Simulation summary

(001)Si/SiO2 structure, Si atom (bonded to 3 O at 1.60 to 1.62 Å and 1 Cl at 2.03 Å; bonded to the added Cl; 3.2 Å into the amorphous SiO2 from the interface) at a Si dangling bond (backed by three O) with added Cl (charge 0; 2.9 Å into the amorphous SiO2 from the interface) in a stack
functional: HSE06 ΔSCF
remark: atoms' shifts narrowly missed their lab check; one small model of the interface; the frozen core made Si's shifts 12% too large in test molecules; includes this model's interface dipole
core-level Si 2p binding-energy shift (relative to the mean line inside the Si without the defect): 4.18 eV